Crystal; Case; Functional; Remark; Result
fluorinated β-Ga2O3(010), with 11.6 F per nm²; ligand transfer F* + BCl3 → Cl* + BFCl2, which hands Cl to a top Ga atom (originally bonded to 3 F and 2 O), 1.37 nm² cell; ωB97M-V//r²SCAN+rVV10; "not checked against measurements; the surface is metastable, as it has a lower form"; energy of the lowest-energy bound state located relative to the separated reactants -1.95 eV
α-AlF3(01-12), six-coordinated site; ligand transfer F* + HCl → Cl* + HF, which hands Cl to a top Al atom (originally bonded to 6 F), 1.92 nm² slab cell; rev-vdW-DF2//r²SCAN+rVV10; not checked against measurements; "energy of the lowest-energy bound state located relative to the separated reactants -1.09 eV; energy of the separated products relative to the most strongly bound state found 1.43 eV"